Computed values

According to MEAM (force field), CoCu (P-6m2) (remark: without LO-TO splitting) has a highest Γ-point phonon frequency of 230 1/cm. According to DFT-PBE, trigonal CdZnTe<sub>2</sub> (P3m1) has a unit-cell parameter a of 4.509 Å, a c-axis length of 7.458 Å, a mass density of 5.475 g/cc, an average nearest-neighbor distance of 2.729 Å, a minimum distance from Te to its nearest neighbors of 2.681 Å and a longest Te–X distance (X = first-shell neighbor) of 2.856 Å.